First-principles data

- monoclinic Hg1 Na2 O8 S2 (#15): r²SCAN + spin-orbit coupling bandgap (r2SCAN, SOC included) 2.99 eV
- orthorhombic Ga2 Rh1 Sr1 (#62): r²SCAN absorption cross section per particle volume (C_abs/V) for a small sphere immersed in water, 400 to 700 nm 17 μm²/μm³, absorption cross section per particle volume (C_abs/V) for a small sphere immersed in water, 700 to 1350 nm 4.6 μm²/μm³
- monoclinic Hg1 Li1 Np1 O5 (#15): r²SCAN shifted to the HSE06 gap n_b(589 nm) 2.17, refractive index for 589 nm light polarised at an angle of 3° to the a-axis 2.27, refractive index n for 589 nm light polarised almost normal to the a–b plane 2.34
- C22H18N4O4 (P-1): r²SCAN+rVV10 electron effective mass m* 3.00 m_0
- Y6Mg2C (C2/m): r²SCAN calculated density 3.95 g cm⁻³
- monoclinic Ca1 Ge1 S4 Sr1 (#11): r²SCAN number of 4s electrons per germanium atom in filled states 1.1, occupied Ge 4s band center relative to the valence band maximum -10.22 eV, number of 4p electrons per germanium atom in filled states 2.3, number of 3p electrons per sulfur atom in filled states 5.0, occupied S 3p band center relative to the valence band maximum -2.02 eV
- tetragonal Pb1 Sr1 Te2 (#123): r²SCAN+rVV10 11 component of the elastic stiffness tensor in Voigt notation 71.5 GPa, 12 component of the elastic stiffness tensor in Voigt notation 40.8 GPa, 13 component of the elastic stiffness tensor in Voigt notation 9.4 GPa, 33 component of the elastic stiffness tensor in Voigt notation 103 GPa, 44 component of the elastic stiffness tensor in Voigt notation 12.6 GPa, 66 component of the elastic stiffness tensor in Voigt notation 46.6 GPa
- hexagonal Lu1 Sn6 V6 (#191): r²SCAN absorption cross section per particle volume (C_abs/V) for a small sphere immersed in water, 400 to 700 nm 14 μm²/μm³, absorption cross section per particle volume (C_abs/V) for a small sphere immersed in water, 700 to 1350 nm 5.6 μm²/μm³
- trigonal Br6 Cs1 Sc1 Sr1 (#163): r²SCAN+rVV10 m*_DOS (electrons) 22 m_0, effective density of states for electrons at T = 300 K 2.5e+21 cm^-3, spacing of the two lowest CBs 0.00 eV, hole effective mass 19 m_0, density-of-states mass m_d* for holes 18 m_0, effective density of states in the valence band at 300 K 2e+21 cm^-3
- monoclinic K1 P1 Pb1 Se4 (#11): r²SCAN+rVV10 atomic volume 28.6 A^3/atom
- triclinic Ca2 Nb1 O6 V1 (#2): r²SCAN+U bulk modulus B 177 GPa
- monoclinic C3 Ge3 Ta4 Ti2 (#15): r²SCAN nearest-neighbour bond length d(Ti–C) 2.15 angstrom, nearest-neighbour bond length d(Ta–C) 2.17 angstrom, nearest-neighbour bond length d(Ti–Ge) 2.68 angstrom